Simulation summary

## L10 PtZn (space group P4/mmm)
r²SCAN + SOC + Boltzmann transport results
remark: the same calculation in r2SCAN missed its lab check
phonon-limited resistivity at 673 K (along a): 9.41 μΩ cm
phonon-limited resistivity at 673 K (along c): 6.62 μΩ cm
phonon-limited resistivity at 673 K (averaged over directions): 8.25 μΩ cm

## bare Cu(111), reaction RuCp2 → C10H9Ru* + H* (by C-H scission; RuCp2 = bis(cyclopentadienyl)ruthenium) at a full inhibitor layer of ethanol (bound by EtOH → C2H5O* + ½ H2; 4.7 per nm²), less one molecule per cell,, 1.48 nm² cell, gas at 10 Pa
transition-state theory on r²SCAN+rVV10 results
remark: not checked against measurements; an unconfirmed saddle; the inhibitors move aside, over an unknown barrier; with estimated vibrations
Arrhenius activation energy of the reaction from the adsorbed state (250 °C): 1.50 eV
log10 of the prefactor of the reaction from the adsorbed state in s⁻¹ (250 °C): 12.7
log10 of the rate constant of the reaction from the adsorbed state in s⁻¹ (250 °C): -1.8
log10 of the reverse rate constant in s⁻¹ (250 °C): 3.0
log10 of the reaction probability per collision (250 °C): -12.2